{"compound": "zinc blende CdTe", "system": "Os(Cd) center, net spin 1 μB at charge +1 and 2 μB at charge 0", "method": "r2SCAN meta-GGA", "remark": "the spin is unsure; this method missed its lab check", "(0/+) level relative to the valence band maximum [eV]": 0.75, "(0/+) level's depth below the conduction band minimum [eV]": 0.42}
{"compound": "amorphous Ga-Zn oxide (Ga:Zn = 5:1)", "system": "Ga atom (with a share of the trapped electrons; neighbours O at 1.89, 1.93 and 2.00 Å; nearest metal Zn at 2.45 Å; 3.59 Å from the defect) at interstitial H (charge -1; as a hydroxyl; nearest metals Ga at 2.3 Å, Ga at 2.6 Å, Ga at 2.7 Å, Zn at 3.0 Å and Ga at 3.2 Å)", "method": "HSE06 ΔSCF on r2SCAN geometries", "remark": "not checked against measurements; a learned potential made the glass; metals trap two of the electrons; includes a lasting rearrangement of the glass; without the cell's charged background, about 0.2 eV higher per unit of positive charge", "ΔE_B(Ga 2p) with respect to the pristine-film Ga average [eV]": -0.32}